First-principles data

At the r²SCAN level, the substitutional-interstitial Ni-O pair (Ni on the Cu site) in copper (Fm-3m, cubic) (supercell of 108 sites, pair distance 3.15 Å, 3 shared host neighbours, O with 6 neighbouring Cu) (remark: not checked against measurements) shows a binding energy (positive if they attract) of -0.076 eV.